Calculated properties

r2SCAN+U gives LiCrP₂O₇ (lithium chromium pyrophosphate) (C2) an electron DOS effective mass of 6.6 m_0, an effective DOS Nc (T = 300 K) of 4.3e+20 cm⁻³, a separation between the lowest conduction band and the next one of the same spin of 0.02 eV, an effective hole mass of 11 m_0, a m*_DOS,h of 19 m_0 and an effective density of states for holes at T = 300 K of 2.1e+21 cm⁻³. r2SCAN+U gives Sr2CoInO5 (Cmc21) an absolute value of eQV_zz/h at the indium nucleus of 101 MHz and a max. NQR freq. (In) of 16.1 MHz. r²SCAN predicts that Sc4InSe6 (Cmcm) has an average Bader volume of Sc of 11.2 Å3, an average Bader volume of In of 24.8 Å3 and an average Bader volume of Se of 31.4 Å3. r2SCAN+rVV10 shifted to the HSE06 gap predicts that C8H16N2O3 (P-1) has a refractive index at 589 nm for light polarized at 9° to a of 1.56, a 589 nm refractive index for polarization 47° off the c-axis of 1.62 and a real part of the refractive index at 589 nm with the electric field 45° off the b axis of 1.67.